Calculated properties

compound, space group, functional, remark, average DOS within approximately ±0.2 eV of the Fermi level [states/eV per atom]
orthorhombic ZnSnPSb, Pmm2, DFT (PBE), doubtful, 0.086